Simulation summary

We ran DFT-r2SCAN on In2Al3N2As3 (space group R3m) and found that its volume per atom is 20 Å³ per atom. We ran DFT-r2SCAN on Zr2TiTaSi4 (space group Pmm2) and found that its volume per atom is 17 Å³ per atom. We ran PET-OMat-S (machine-learned potential) on La2Mg3Cd5 (space group Amm2) and found that its volume per atom is 26 Å³ per atom. When In3SbBi2 (space group Pmm2) ((001) biaxial strain, ε = +1%) is calculated with DFT-PBEsol, the volume per atom is 29 Å³ per atom.